First-principles data

aqueous cleavage of the B-O bond of B(OH)2-OSi(OH)3 (a cluster model of borosilicate glass) by two HF, reactants plus 3 explicit H2O, preformed etchant complex conc. 1 M, associative mechanism by LC-ωPBE-D3(BJ)/SMD//B3LYP-D4 (remark: this method missed its lab check; the change with temperature is unreliable) -> log10 of the per-bond transition state theory rate in s⁻¹ at 80 °C with 1 M preformed etchant complex 3.7
aqueous In(OH)2(H2O)-PH2 + HF2⁻ reaction (In–P cleavage, InP cluster model), 3 additional explicit water molecules, 1 M etchant, pathway in which the metal first binds the incoming group by LC-ωPBE-D3(BJ)/SMD//B3LYP-D4 (remark: this method missed its lab check; the change with temperature is unreliable; the metal has fewer neighbors than in many solids, so may react far more easily than its film; the metal may hold too few waters; ωB97M-V's barriers on metals are below measured ones) -> log10 of the pseudo-first-order Eyring rate constant per bond in s⁻¹ at 80 °C and 1 mol/L etchant 3.6
aqueous cleavage of the Si-O bond of SiF3-OSi(CH3)3 (a cluster model of a silylated oxide or low-k film) by acid hydrolysis with H3O⁺, 3 extra explicit H2O, [etchant] = 1 M, associative pathway by r²SCAN-D4/SMD//B3LYP-D4 (remark: this method missed its lab check; the change with temperature is unreliable) -> log10 of the pseudo-first-order Eyring rate constant per bond in s⁻¹ at 80 °C and 1 mol/L etchant 0.5, log10 of the pseudo-first-order Eyring rate constant per bond in s⁻¹ at 160 °C and 1 mol/L etchant 0.7
Si–Ge oxidation reaction between HO2⁻ and the SiH(GeH3)(OH)–GeH3 molecular cluster model of SiGe in aqueous solution, stepwise oxidation mechanism, 3 additional explicit waters, etchant concentration 1 mol/L by ωB97M-V/C-PCM//B3LYP-D4 (remark: this method missed its lab check; the change with temperature is unreliable; ωB97M-V's barriers for Ge and SiGe are far above those from measured etch rates) -> log10 of the pseudo-first-order Eyring rate constant per bond in s⁻¹ at 80 °C and 1 mol/L etchant 7.4
the aqueous cleavage of the Si-Si bond of Si(OSiH3)2(SiH3)-SiH3 (a cluster model of silicon under its native oxide) by F⁻, 3 further explicit waters, etchant at 1 mol/L, associative path by ωB97M-V/C-PCM//B3LYP-D4 (remark: this method missed its lab check; the change with temperature is unreliable; rough, as its top isn't a saddle) -> log10 of the pseudo-first-order Eyring rate constant per bond in s⁻¹ at 80 °C and 1 mol/L etchant 1.4
Si–N bond cleavage in Si(NHSiH3)3-NH2 (a silicon nitride cluster model) by HF2⁻ with NH4⁺ in aqueous solution, reactants plus 3 explicit H2O, preformed etchant complex conc. 1 M, associative mechanism by PBE0-D3(BJ)/SMD//B3LYP-D4 (remark: this method missed its lab check; the change with temperature is unreliable; ωB97M-V's Si-N barriers are far below those from measured etch rates) -> log10 of the per-bond transition state theory rate in s⁻¹ at 80 °C with 1 M preformed etchant complex 6.0
P–O bond cleavage in PO(OH)2-OSi(OH)3 (a cluster model of phosphosilicate glass) by HF in aqueous solution, 3 extra explicit H2O, [etchant] = 1 M, associative pathway by r²SCAN-D4/SMD//B3LYP-D4 (remark: this method missed its lab check; the change with temperature is unreliable) -> log10 of the pseudo-first-order Eyring rate constant per bond in s⁻¹ at 80 °C and 1 mol/L etchant -2.6
aqueous oxidation of the Si-Si bond of Si(AsH2)(SiH3)(OH)-SiH3 (a cluster model of silicon with arsenic) by peracetic acid, stepwise oxidation mechanism, 3 additional explicit waters, etchant concentration 1 mol/L by LC-ωPBE-D3(BJ)/SMD//B3LYP-D4 (remark: this method missed its lab check; the change with temperature is unreliable) -> log10 of the pseudo-first-order Eyring rate constant per bond in s⁻¹ at 80 °C and 1 mol/L etchant -4.2
aqueous scission of the titanium–oxygen bond in Ti(OH)2F-OTi(OH)3 (a molecular model for TiO2) by HF in the presence of H3O⁺, 3 additional explicit water molecules, 1 M preassociated etchant, incoming ligand binds to the metal first by PBE0-D3(BJ)/SMD//B3LYP-D4 (remark: this method missed its lab check; the change with temperature is unreliable; the metal has fewer neighbors than in many solids, so may react far more easily than its film; the metal may hold too few waters; ωB97M-V's barriers on metals are below measured ones; forms with a further bridge, which can be much lower, were left out) -> log10 of the per-bond transition state theory rate in s⁻¹ at 80 °C with 1 M preformed etchant complex 4.5
Ge–H oxidation in Ge(SiH3)2F–H (SiGe model cluster) by HO2⁻(aq), stepwise oxidation mechanism, 3 additional explicit waters, etchant concentration 1 mol/L by r²SCAN-D4/SMD//B3LYP-D4 (remark: this method missed its lab check; the change with temperature is unreliable; ωB97M-V's barriers for Ge and SiGe are far above those from measured etch rates) -> log10 of the pseudo-first-order Eyring rate constant per bond in s⁻¹ at 80 °C and 1 mol/L etchant 2.2
the aqueous cleavage of the Si-O bond of Si(CH3)3-OSi(OH)3 (a cluster model of a silylated oxide or low-k film) by acetic acid, 3 further explicit waters, etchant at 1 mol/L, associative path by ωB97M-V/C-PCM//B3LYP-D4 (remark: this method missed its lab check; the change with temperature is unreliable) -> log10 of the pseudo-first-order Eyring rate constant per bond in s⁻¹ at 80 °C and 1 mol/L etchant -9.6
the aqueous cleavage of the Si-O bond of Si(OH)F2-OH by water, 3 further explicit waters, in pure water, associative path by PBE0-D3(BJ)/SMD//B3LYP-D4 (remark: this method missed its lab check; the change with temperature is unreliable; a lower path may exist) -> log10 of the pseudo-first-order Eyring rate constant per bond in s⁻¹ at 80 °C in pure water 1.7, log10 of the pseudo-first-order Eyring rate constant per bond in s⁻¹ at 160 °C in pure water 2.2
the aqueous cleavage of the Si-O bond of SiF3-OAs(OH)2 (a cluster model of arsenic-doped oxide) by OH⁻, 3 further explicit waters, etchant at 1 mol/L, associative path by ωB97M-V/C-PCM//B3LYP-D4 (remark: this method missed its lab check; the change with temperature is unreliable) -> log10 of the pseudo-first-order Eyring rate constant per bond in s⁻¹ at 80 °C and 1 mol/L etchant 1.9
the aqueous cleavage of the Si-O bond of Si(OH)2F-OSi(OH)3 (a cluster model of SiO2) by OH⁻, 4 further explicit waters, etchant at 1 mol/L, associative path by LC-ωPBE-D3(BJ)/SMD//B3LYP-D4 (remark: this method missed its lab check; the change with temperature is unreliable) -> log10 of the pseudo-first-order Eyring rate constant per bond in s⁻¹ at 80 °C and 1 mol/L etchant 7.1
aqueous cleavage of the Ga-N bond of [Ga(OH)3-NH2]⁻ (a cluster model of GaN in an alkali) by H2O2 (keeping its O-O bond), 3 additional explicit water molecules, 1 M etchant, pathway in which the metal first binds the incoming group by ωB97M-V/C-PCM//B3LYP-D4 (remark: this method missed its lab check; the change with temperature is unreliable; the metal has fewer neighbors than in many solids, so may react far more easily than its film; the metal may hold too few waters; ωB97M-V's barriers on metals are below measured ones) -> log10 of the pseudo-first-order Eyring rate constant per bond in s⁻¹ at 80 °C and 1 mol/L etchant 7.6
the aqueous cleavage of the Si-O bond of SiF3-OSiH3 (a cluster model of SiO2) by water (helped by H2SO4), 3 further explicit waters, etchant at 1 mol/L, its parts already together, associative path by r²SCAN-D4/SMD//B3LYP-D4 (remark: this method missed its lab check; the change with temperature is unreliable) -> log10 of the per-bond transition state theory rate in s⁻¹ at 80 °C with 1 M preformed etchant complex 4.5, log10 of the per-bond transition state theory rate in s⁻¹ at 160 °C with 1 M preformed etchant complex 4.3
rupture of the Si–N linkage of Si(NH2)3-NHSiH3, a molecular model of silicon nitride, by HF together with HCl in aqueous medium, reactants plus 3 explicit H2O, preformed etchant complex conc. 1 M, associative mechanism by LC-ωPBE-D3(BJ)/SMD//B3LYP-D4 (remark: this method missed its lab check; the change with temperature is unreliable; probably overstates the barrier, as another protonated group would leave first; ωB97M-V's Si-N barriers are far below those from measured etch rates) -> log10 of the per-bond transition state theory rate in s⁻¹ at 80 °C with 1 M preformed etchant complex 3.8
the aqueous cleavage of the Si-H bond of SiHF2-H by water, 3 further explicit waters, in pure water, associative path by PBE0-D3(BJ)/SMD//B3LYP-D4 (remark: this method missed its lab check; the change with temperature is unreliable) -> log10 of the pseudo-first-order Eyring rate constant per bond in s⁻¹ at 80 °C in pure water 3.3, log10 of the pseudo-first-order Eyring rate constant per bond in s⁻¹ at 160 °C in pure water 3.8
the aqueous cleavage of the Mo-O bond of MoO2(OH)-OMoO2OH (a cluster model of MoO3) by HF with H3O⁺, 3 further explicit waters, etchant at 1 mol/L, its parts already together, a path on which the metal first binds the new group by LC-ωPBE-D3(BJ)/SMD//B3LYP-D4 (remark: this method missed its lab check; the change with temperature is unreliable; rough, as its top isn't a saddle; B3LYP-D4 and ωB97M-V disagree, so the saddle may be misplaced; the metal has fewer neighbors than in many solids, so may react far more easily than its film; the metal may hold too few waters; ωB97M-V's barriers on metals are below measured ones; forms with a further bridge, which can be much lower, were left out) -> log10 of the per-bond transition state theory rate in s⁻¹ at 80 °C with 1 M preformed etchant complex 5.8
reaction of H3PO4 with Si(OSiH3)3–OH (model compound for SiO2) that cleaves the Si–O linkage in aqueous solution, 3 extra explicit H2O, [etchant] = 1 M, associative pathway by r²SCAN-D4/SMD//B3LYP-D4 (remark: this method missed its lab check; the change with temperature is unreliable) -> log10 of the pseudo-first-order Eyring rate constant per bond in s⁻¹ at 80 °C and 1 mol/L etchant 2.0, log10 of the pseudo-first-order Eyring rate constant per bond in s⁻¹ at 160 °C and 1 mol/L etchant 1.8
aqueous oxidation of the Si-H bond of Si(OSiH3)3-H (a cluster model of silicon's native oxide) by ClO⁻, stepwise oxidation mechanism, 3 additional explicit waters, etchant concentration 1 mol/L by ωB97M-V/C-PCM//B3LYP-D4 (remark: this method missed its lab check; the change with temperature is unreliable) -> log10 of the pseudo-first-order Eyring rate constant per bond in s⁻¹ at 80 °C and 1 mol/L etchant 0.9
aqueous cleavage of the P-O bond of PO(OH)2-OPO(OH)2 (a cluster model of phosphosilicate glass) by HF with H3O⁺, reactants plus 3 explicit H2O, preformed etchant complex conc. 1 M, associative mechanism by LC-ωPBE-D3(BJ)/SMD//B3LYP-D4 (remark: this method missed its lab check; the change with temperature is unreliable) -> log10 of the per-bond transition state theory rate in s⁻¹ at 80 °C with 1 M preformed etchant complex 1.6
Si–N bond rupture upon H3PO4 attack on the silicon nitride model compound Si(NH2)3-NHSiF3 in aqueous media, 3 extra explicit H2O, [etchant] = 1 M, associative pathway by PBE0-D3(BJ)/SMD//B3LYP-D4 (remark: this method missed its lab check; the change with temperature is unreliable; probably overstates the barrier, as another protonated group would leave first; ωB97M-V's Si-N barriers are far below those from measured etch rates) -> log10 of the pseudo-first-order Eyring rate constant per bond in s⁻¹ at 80 °C and 1 mol/L etchant -4.6, log10 of the pseudo-first-order Eyring rate constant per bond in s⁻¹ at 160 °C and 1 mol/L etchant -1.5
aqueous cleavage of the Si-N bond of Si(NH2)3-NH2 (a cluster model of silicon nitride) by acetic acid, 3 extra explicit H2O, [etchant] = 1 M, associative pathway by LC-ωPBE-D3(BJ)/SMD//B3LYP-D4 (remark: this method missed its lab check; the change with temperature is unreliable; ωB97M-V's Si-N barriers are far below those from measured etch rates) -> log10 of the pseudo-first-order Eyring rate constant per bond in s⁻¹ at 80 °C and 1 mol/L etchant 8.2